| formula | symmetry | system | method | remark | result | experiment |
|---|---|---|---|---|---|---|
| Tl2Zn3F8 | C2/m | - | r2SCAN | - | ρ 5.94 g cm⁻³; energy relative to the most stable decomposition products 32 meV/atom; E_coh per atom 3.57 eV atom⁻¹ | - |
| tungsten silicide | C222 | - | r2SCAN | - | ρ 9.94 g cm⁻³; E_coh per atom 6.04 eV atom⁻¹; density of states at the Fermi level 0.024 per eV per atom | WSi2 (C11b, I4/mmm): density = 9870 kg/m³ |
| BaCuAl4Si2 | R-3m | - | r2SCAN | - | average volume per atom 20.9 Å³ per atom | - |
| wurtzite aluminium arsenide | P63mc | (21-30) face | r2SCAN | - | E_surf 0.79 J m-2 | - |
| TaOsIr2 | P4/mmm | - | r2SCAN, from the Fermi surface | - | average unscreened plasma frequency 6.02 eV | - |
| Au2InAl2Sn | P-4m2 | - | BEEF-vdW | - | average volume per atom 22.5 Å³ per atom | - |
| Heusler Ru2TiSn | Fm-3m | - | r2SCAN | - | E_form -0.65 eV atom⁻¹ | - |
| Pd2Bi3 | P63/mmc | - | r2SCAN | - | ρ 11.24 g cm⁻³; energy relative to the most stable decomposition products 35 meV/atom; E_coh per atom 3.22 eV atom⁻¹; density of states at the Fermi level 0.45 per eV per atom | - |
| CsCa2La2BiFe2TiO12 | P-1 | - | r2SCAN | - | ρ 5.65 g cm⁻³; energy relative to the most stable decomposition products 32 meV/atom; E_coh per atom 5.71 eV atom⁻¹ | - |
| magnesium monoxide | R-3m | - | DD-RSH-CAM | - | calculated electronic band gap 8.25 eV | MgO (magnesia, Fm-3m): band gap = 7.8 eV |
| Ti3NbC4 | Pm-3m | - | r2SCAN | - | bulk elastic modulus 278 GPa | - |
| Cu3Be8Zn | R3m | (0001) surface | r2SCAN | - | E_surf 2.12 J m-2 | - |
| Ru7RhSi8 | Pm-3m | - | r2SCAN | - | net magnetization 0.00 μB per atom | - |
| Fe9Ge2As | P63/mmc | - | r2SCAN | - | largest site-resolved magnetic moment 2.74 μB; volume magnetization μ0M 1.85 T; magnitude of the spin polarisation of the Fermi-level density of states 24 %; magnetic energy difference ΔE = E_other − EFM (lowest-energy other order) 65 meV per magnetic atom | - |
| TmLuCl6 | C2 | - | r2SCAN | 4f moments left out | net magnetization 0.00 μB per atom | - |
| Mo3AsTe3 | P63/m | - | r2SCAN+rVV10 | - | largest site-resolved magnetic moment 0.37 μB; volume magnetization μ0M 0.10 T; magnitude of the spin polarisation of the Fermi-level density of states 7 %; magnetic energy difference ΔE = E_other − EFM (lowest-energy other order) 4 meV per magnetic atom | - |
| Li2Al2W3TeO16 | P2 | - | r2SCAN | - | E_form -2.33 eV atom⁻¹ | - |
| NaLiCdGeS4 | Pc | - | HSE06+D3 | - | net magnetization 0.00 μB per atom | - |
| Rb2Nb40Sb11Te4I2 | Imm2 | - | r2SCAN+rVV10 | - | energy relative to the most stable decomposition products 38 meV/atom | - |
| K2LiCuTe2 | P-4m2 | - | HSE06+D3 | - | average volume per atom 26.0 Å³ per atom | - |
| Hf2Zr2HgC3Bi2 | P-3m1 | (0001) face | r2SCAN | - | E_surf 0.10 J m-2 | - |
| K2HfGeO5 | P4/nmm | - | r2SCAN | - | E_form -2.50 eV atom⁻¹ | - |
| MoFe3B4 | Pmmn | isolated Cu solute atom | r2SCAN | - | solution enthalpy ΔH_sol of copper 1.07 eV; solution energy of Cu at the solubility limit 1.07 eV; Cu impurity relaxation volume Ω_rel 0.6 Å^3; excess of the dissolution enthalpy at saturation over its element-referenced value 0.00 eV | - |
| Cs4PdTe2Br2 | Cmmm | - | r2SCAN+rVV10 | - | calculated minimum direct band gap 1.42 eV | - |